r2SCAN+rVV10 gives Zn+Ge co-substituted rocksalt GaN (cation-site fractions: 12.5% Zn, 12.5% Ge) (stress-free, one quasi-random Ga36Zn6Ge6N48 cell) an effective coordination number around Ga of 5.9, a mean bond length around Ga of 2.104 Å, an effective coordination number around Ge of 5.9, a mean bond length around Ge of 2.034 Å, an effective coordination number around Zn of 5.9 and a mean bond length around Zn of 2.181 Å. r2SCAN+rVV10 predicts that B3-type GaN with cation-site occupancies of 4.17% Sr and 4.17% Hf (stress-free, one quasi-random Ga44Sr2Hf2N48 cell) has an effective coordination number around Ga of 4.0, a mean bond length around Ga of 1.952 Å, an effective coordination number around Hf of 4.0, a mean bond length around Hf of 2.041 Å, an effective coordination number around Sr of 4.0 and a mean bond length around Sr of 2.341 Å. r2SCAN+rVV10 predicts that layered hexagonal (held flat) GaN with Sr on 4.17% of the cation sites and Si on 4.17% of the cation sites (stress-free, one quasi-random Ga44Sr2Si2N48 cell) has an effective coordination number around Ga of 3.6, a mean bond length around Ga of 1.947 Å, an effective coordination number around Sr of 4.6, a mean bond length around Sr of 2.336 Å, an effective coordination number around Si of 4.5 and a mean bond length around Si of 1.863 Å. r2SCAN+rVV10 gives B3-type GaN with cation-site occupancies of 8.33% Be and 8.33% Hf (stress-free, one quasi-random Ga40Be4Hf4N48 cell) an effective coordination number around Ga of 4.0, a mean bond length around Ga of 1.947 Å, an effective coordination number around Hf of 4.0, a mean bond length around Hf of 2.032 Å, an effective coordination number around Be of 3.9 and a mean bond length around Be of 1.821 Å.